gaseous Cr(CO)4(CNMe), name: tetracarbonyl(methyl isocyanide)chromium / ωB97M-V//ωB97X-D3(BJ) (remark: not checked against measurements; the double hybrid and the other functionals disagree) / vertical electron affinity EA_v 1.02 eV
4-layer MoSe₂ slab with the stacking sequence AbA BcB AbA BcB, site order: bottom to top, uppercase = anion / rev-vdW-DF2 (remark: not checked against measurements; sensitive to the choice of valence shells) / interlayer adhesion energy per interface 22.60 meV Å⁻²
Ca-doped t-HfO₂ (P42/nmc) with 3.12% cation substitution, 1.56% charge-compensating and 3.12% uncompensated O vacancies per O site, cell and ions relaxed to zero stress, single Hf₃₁CaO₆₁ SQS cell / r2SCAN+rVV10 (remark: not checked against measurements; the tetragonal cell is distorted, and is tetragonal only on average) / ⟨ε_∞⟩ 5.02
amorphous In-Zn oxide (In:Zn = 1:2), O atom (bonded to 4 Zn at 1.98 to 2.02 Å), defect-free, quenched sample 5 / r2SCAN with semicore states (remark: such values missed their lab check; a learned potential made the glass) / NQCC C_Q for ¹⁷O -2.49 MHz